DFT results

formula & space group & system & method & remark & result \\
\hline
monoclinic HfO$_{2}$ & P2$_{1}$/c & iron-on-hafnium substitution, using elemental reference phases for the atomic chemical potentials & r²SCAN with HSE06 band edges & not checked against measurements & formation energy with Fermi level in mid gap 7.05 eV; most stable charge with Fermi level in mid gap -1 e \\
Al$_{2}$SbAs & P$\bar{4}$m2 & chlorine-on-antimony substitution, ordered alloy, chemical potentials referenced to the elemental phases & rev-vdW-DF2 with HSE06 band edges & not checked against measurements & formation energy with Fermi level in mid gap -0.38 eV; most stable charge with Fermi level in mid gap 0.00 e \\
MgZn$_{3}$Se$_{4}$ & P$\bar{4}$3m & sulfur-on-selenium substitution, ordered alloy, chemical potentials referenced to the elemental phases & HSE06 hybrid DFT & not checked against measurements & formation energy with Fermi level in mid gap -0.21 eV; most stable charge with Fermi level in mid gap 0.00 e; formation energy with Fermi level at valence band top (charge 0) -0.21 eV \\
BiSbTe3 & P2/m & Ir on Sb's site, an ordered alloy, with the pure elements as reservoirs & rev-vdW-DF2 with HSE06 band edges & an unsure finite-size correction; not checked against measurements & formation energy with Fermi level in mid gap 0.62 eV; most stable charge with Fermi level in mid gap 0.00 e \\
Aurivillius-phase SrBi$_{2}$Ta$_{2}$O$_{9}$ & Cmc2$_{1}$ & boron-on-oxygen substitution, Wyckoff 8b, 1 × Ta at ⟨d⟩ = 1.89 Å, all Δμ = 0 relative to the elements & r²SCAN with HSE06 band edges & an unsure finite-size correction; a lower state may be missing; not checked against measurements & formation energy with Fermi level in mid gap -2.24 eV; most stable charge with Fermi level in mid gap 5 e \\
MgAl2O4 spinel & Fd-3m & interstitial Fe, with the pure elements as reservoirs & HSE06 hybrid DFT & a lower state may be missing; a hybrid suits this metal reservoir poorly; not checked against measurements & formation energy with Fermi level in mid gap 3.77 eV; most stable charge with Fermi level in mid gap 2 e; formation energy with Fermi level at valence band top (charge +3) -5.27 eV; formation energy with Fermi level at valence band top (charge +2) -3.41 eV; formation energy with Fermi level at valence band top (charge +1) 1.42 eV; formation energy with Fermi level at valence band top (charge 0) 8.00 eV \\
galena (PbS) & Fm-3m & interstitial N, with the pure elements as reservoirs & rev-vdW-DF2 with HSE06 band edges & a lower state may be missing; not checked against measurements & formation energy with Fermi level in mid gap 2.51 eV; most stable charge with Fermi level in mid gap -1 e \\
GaAlSb$_{2}$ & P$\bar{4}$m2 & hafnium-on-aluminum substitution, ordered alloy, chemical potentials referenced to the elemental phases & rev-vdW-DF2 with HSE06 band edges & not checked against measurements & formation energy with Fermi level in mid gap 1.57 eV; most stable charge with Fermi level in mid gap 1 e \\
rhombohedral YOF & R-3m & Pt on Y's site, with the pure elements as reservoirs & rev-vdW-DF2 with HSE06 band edges & not checked against measurements & formation energy with Fermi level in mid gap 9.67 eV; most stable charge with Fermi level in mid gap -1 e \\
Pb$_{2}$ZrTiO$_{6}$ & R3m & iron-on-zirconium substitution, using elemental reference phases for the atomic chemical potentials & HSE06 hybrid DFT & a hybrid suits this metal reservoir poorly; not checked against measurements & formation energy with Fermi level in mid gap 5.60 eV; most stable charge with Fermi level in mid gap -1 e; formation energy with Fermi level at valence band top (charge +1) 6.69 eV; formation energy with Fermi level at valence band top (charge -1) 7.56 eV; formation energy with Fermi level at valence band top (charge -2) 10.00 eV; formation energy with Fermi level at valence band top (charge -3) 13.26 eV \\
ScAl$_{7}$N$_{8}$ & Cm & platinum-on-aluminum substitution, alloy with ordered site occupancy, 2a crystallographic site with 4 adjacent nitrogen atoms, 1.91 Å away on average, μ$_{i}$ set to the energy per atom of each pure element & HSE06 hybrid DFT & a hybrid suits this metal reservoir poorly; not checked against measurements & formation energy with Fermi level in mid gap 7.02 eV; most stable charge with Fermi level in mid gap 0.00 e; formation energy with Fermi level at valence band top (charge +2) 4.41 eV; formation energy with Fermi level at valence band top (charge +1) 5.25 eV; formation energy with Fermi level at valence band top (charge 0) 7.02 eV; formation energy with Fermi level at valence band top (charge -1) 9.76 eV \\
Al$_{4}$Sb$_{3}$As & P$\bar{4}$3m & hafnium-on-aluminum substitution, ordered alloy, chemical potentials referenced to the elemental phases & r²SCAN+rVV10 with HSE06 band edges & not checked against measurements & formation energy with Fermi level in mid gap 1.07 eV; most stable charge with Fermi level in mid gap 1 e \\
InAl$_{3}$P$_{4}$ & P$\bar{4}$3m & hafnium-on-indium substitution, ordered alloy, chemical potentials referenced to the elemental phases & rev-vdW-DF2 with HSE06 band edges & not checked against measurements & formation energy with Fermi level in mid gap -0.09 eV; most stable charge with Fermi level in mid gap 1 e \\
sellaite (MgF$_{2}$) & - & nickel interstitial, using elemental reference phases for the atomic chemical potentials & rev-vdW-DF2 with HSE06 band edges & a lower state may be missing; not checked against measurements & formation energy with Fermi level in mid gap 3.86 eV; most stable charge with Fermi level in mid gap 1 e \\
alpha-As$_{2}$Te$_{3}$ & - & potassium-on-arsenic substitution, 4i Wyckoff site, 3 Te neighbours, mean distance 2.67 Å, chemical potentials set to the elemental phases & HSE06 hybrid DFT & a lower state may be missing; not checked against measurements & formation energy with Fermi level in mid gap -0.98 eV; most stable charge with Fermi level in mid gap -2 e; formation energy with Fermi level at valence band top (charge -2) -0.25 eV \\
Zn$_{2}$SnO$_{4}$ & P4$_{1}$22 & arsenic-on-tin substitution, using elemental reference phases for the atomic chemical potentials & HSE06 hybrid DFT & not checked against measurements & formation energy with Fermi level in mid gap 0.59 eV; most stable charge with Fermi level in mid gap 1 e; formation energy with Fermi level at valence band top (charge +1) -1.06 eV \\